Calculated properties

formula, space group, case, method, remark, A_iso(¹⁷⁷Hf) [MHz], ¹⁷⁷Hf anisotropic hyperfine parameter b (A∥ = a + 2b) [MHz]
monoclinic HfO₂, -, "Ru interstitial defect (Ruᵢ), charge +2, spin 1, about Ci symmetry, nucleus: Hf with 7 O at 2.03 to 2.23 Å, 3.8 Å from the atom with the most spin, mean of 2 alike", DD-PBE0 on HSE06 geometries, hardly checked against measurements for such a metal; the ground state is unsure; the isotropic part lacks core polarization, 3.91, 0.43
HfSiO4, I41/amd, "P on Si's site, charge 0, spin 1/2, about C2 symmetry, nucleus: Hf with 8 O at 2.11 to 2.27 Å, 3.5 Å from the atom with the most spin, mean of 2 alike", PBEsol on HSE06 geometries, this charge is never the stable one; the isotropic part lacks core polarization, -5.72, 0.44